DFT results

crystal  case  method  remark  log10 of the reaction probability per collision from the gas (300 °C, if the layer doesn't block it)
reaction Ru(cymene)(tmm)* → Ru(tmm)* + cymene* on Ru(0001) precovered with 3.8 NH per nm²  1.59 nm² cell, cymene: p-cymene, tmm: trimethylenemethane  harmonic transition-state theory on r²SCAN+rVV10//rev-vdW-DF2  the same calculation in rev-vdW-DF2 missed its lab check on clean surfaces' barriers; the path may rise further; any barrier to entering the layer is left out; only an estimate, as no saddle converged; may be too fast, as any rise to the separated fragments isn't counted  -2.1